Computed values

Compound & Space group & Case & Theory & Result \\
\hline
CsPbCl2I & Pmmm & - & HSE06@PBE & calculated minimum direct band gap 3.670 eV \\
NiPdCoFe3 & Amm2 & -0.75% uniaxial strain parallel to [001] & MACE-MPA-0 (machine-learned potential) & elastic strain energy 0.163 meV per atom; uniaxial stress (+ tensile, − compressive) -0.562 GPa \\